DFT results

Crystal  System  Functional  Remark  ⁷³Ge A-tensor principal component with the smallest absolute value [MHz]  Principal HFCC A(⁷³Ge), intermediate in magnitude [MHz]  ⁷³Ge principal hyperfine coupling constant (largest in magnitude) [MHz]
zinc blende Si$_{0.5}$Ge$_{0.5}$  P$_{Ge}$–P$_{Si}$, an ordered alloy, charge +1, spin 1/2, about C3v symmetry, nucleus: Ge with 4 Si at 2.40 Å, 6.19 Å from the atom with the most spin, mean of 3 alike  HSE06 hybrid DFT  rough, as it's sensitive to the k-mesh; the isotropic part lacks core polarization  -8.69  -9.07  -11.0
α-quartz GeO$_2$  Al$_{Ge}$–Al$_{Ge}$, charge -1, spin 1/2, about C1 symmetry, nucleus: Ge with 4 O at 1.70 to 1.75 Å, 3.66 Å from the atom with the most spin  HSE06 hybrid DFT  the isotropic part lacks core polarization  0.82  1.03  1.06
diamond-cubic Ge  C$_{Ge}$–V$_{Ge}$, at the measured lattice, charge -2, spin 1, about Cs symmetry, nucleus: Ge with 3 Ge at 2.49 to 2.52 Å, 4.19 Å from the atom with the most spin, mean of 2 alike  HSE06 hybrid DFT  the isotropic part lacks core polarization  -91.5  -92.4  -103
monoclinic ZrO$_2$  Ge$_{Zr}$–Si$_{Zr}$, charge +1, spin 1/2, about C1 symmetry, nucleus: Ge with 5 O at 1.80 to 1.93 Å, part of the defect, 4.77 Å from the atom with the most spin  HSE06 hybrid DFT  the isotropic part lacks core polarization  0.03  0.14  0.15